Simulation summary

Within HSE12, monoclinic Be2Zn2TeSe3 (Pm, monoclinic) is found to have a computed minimum direct band gap of 2.644 eV. trigonal MgHgZn2S4 (P3m1, trigonal) was studied in TASK, where its computed minimum direct band gap equals 2.319 eV. tetragonal Na2CdSnSe4 (I-4, tetragonal) was studied in DFT-HSE06, where its computed minimum direct band gap equals 2.308 eV. Within DFT-HSE06, rocksalt calcium oxide (-1% biaxial strain in the (111) plane) is found to have a computed minimum direct band gap of 5.650 eV. In the lab, unstrained CaO (NaCl type, Fm-3m) shows a smallest direct gap of 6.88 eV (single crystal, 2 K, direct gap at X point). Within HSE06+D3(BJ), monoclinic Al4Se3S3 (Cm, monoclinic) is found to have a computed minimum direct band gap of 2.335 eV. Within PBEsol+D3, hexagonal diamond (carbon) is found to have a computed minimum direct band gap of 4.980 eV. As measured, C (diamond, Fd-3m) has a smallest direct gap of 7.0 eV (approximate, optical spectrum threshold). tetragonal RbK2TeF (P4/mmm, tetragonal) was studied in SCAN, where its computed minimum direct band gap equals 2.762 eV. rhombohedral B2AsSb (R3m, rhombohedral) (-1.5% uniaxial strain along [1-100]) was studied in DFT-HSE06, where its computed minimum direct band gap equals 2.163 eV. tetragonal strontium orthosilicate (Sr2SiO4) (I4/mmm, tetragonal) (on the lattice of Ca2SiO4) was studied in DD-RSH-CAM, where its computed minimum direct band gap equals 7.849 eV. LiInTe2 (P-3m1) (at 2 GPa) was studied in DFT-HSE06, where its computed minimum direct band gap equals 1.571 eV. When LiInTe2 (chalcopyrite, I-42d) at ambient pressure is measured, the band gap is 1.46 eV. monoclinic Ag2Al2SSe3 (C2, monoclinic) (+1.2% uniaxial strain along [100]) was studied in HSE12, where its computed minimum direct band gap equals 2.827 eV. Within DFT-r2SCAN, K2FCl (R-3m) is found to have a computed minimum direct band gap of 5.646 eV.